Calculated properties

TaMnSe5 (P21/m), spins alternating (010) planes | r2SCAN+rVV10 | theoretical density 6.801 g/cm^3 | mean NN distance 2.504 Å
monoclinic Pb<sub>2</sub>S<sub>3</sub> (P2<sub>1</sub>/c), at 2 GPa | r2SCAN | theoretical density 6.539 g/cm^3 | mean NN distance 2.510 Å | minimum first-shell coordination distance d<sub>min</sub> of S 2.076 Å | first-shell S bond distance (max.) 3.423 Å | relative change in volume ΔV/V<sub>0</sub> -0.039 %
monoclinic K<sub>2</sub>ZrCu<sub>2</sub>S<sub>4</sub> (C2/m) | HSE06 | theoretical density 3.738 g/cm^3 | mean NN distance 2.541 Å | cell length a 13.97 Å | unit-cell parameter b 3.818 Å | unit-cell parameter c 7.485 Å | ∠(a, c) of the conventional cell 109.1 deg
tetragonal Y<sub>5</sub>AuIn<sub>4</sub> (P4/mmm) | r2SCAN | theoretical density 7.077 g/cm^3 | mean NN distance 3.216 Å | cell length a 3.579 Å | unit-cell parameter c 20.16 Å | Au-site bond length averaged over the 8 nearest neighbours 3.083 Å